Calculated properties

pristine NiSi(010) in the Pnma setting with b as the smallest lattice parameter, Ni atom (bonded to 4 C, and to Si and 2 Ni of the surface) of intact adsorbed Ni(CO)4, surface concentration Γ = 0.89 nm⁻² | r²SCAN ΔSCF on r²SCAN+rVV10 geometries (remark: its lab check passed, but had no case like this; the thin slab distorts; the surface is metastable, as it has a lower form; partly dissociated, with a bond stretched by over 18%; its calibration, in a metal, may not carry over; at best metastable, as a reacted form is lower; less sure for a transition metal in a compound) | Ni 2p3/2 BE (vs. EF, one-point calibration to experiment) 854.06 eV